gold silicide AuSi in Pnma, No. 62, (201)-oriented surface / r2SCAN+rVV10 (remark: perhaps lowered by a distortion) / E_surf 0.92 J m⁻²
strontium magnesium uranium oxide Sr₂MgUO₆ in P2₁/c, No. 14, (111)-oriented surface / r2SCAN / E_surf 1.14 J m⁻²
hafnium rhodium silicide HfRhSi in Pnma, No. 62, (201)-oriented surface / r2SCAN / E_surf 2.38 J m⁻²
double perovskite strontium copper tellurate, (101)-oriented surface / r2SCAN+U+rVV10 (remark: perhaps lowered by a distortion) / E_surf 1.26 J m⁻²
mercury ferrite (HgFe₂O₄) in Fd3̄m, No. 227, (100)-oriented surface / r2SCAN+U+rVV10 (remark: may be polar) / E_surf 1.28 J m⁻²
potassium barium tin telluride K₂BaSnTe₄ in I4̄2m, No. 121, (100)-oriented surface / r2SCAN+rVV10 / E_surf 0.34 J m⁻²
Th-Tl compound Th₂Tl in I4/mcm, No. 140, (112)-oriented surface / r2SCAN / E_surf 1.06 J m⁻²
potassium tungsten nitride KWN₂ in I4̄2d, No. 122, (101)-oriented surface / r2SCAN+rVV10 / E_surf 0.56 J m⁻²
Ni-Pt compound Ni₅Pt in Cmmm, No. 65, (111)-oriented surface / r2SCAN / E_surf 2.23 J m⁻²
Hf-Nb-Mo compound HfNb₆Mo₂ in C2/m, No. 12, (403̄)-oriented surface / r2SCAN / E_surf 2.37 J m⁻²
zirconium copper germanide Zr₄CuGe in P4/mcc, No. 124, (101)-oriented surface / r2SCAN / E_surf 1.79 J m⁻²
Th-Ag-Zn compound Th₂Ag₂Zn₁₅ in R3̄m, No. 166, (011̄2)-oriented surface / r2SCAN / E_surf 1.31 J m⁻²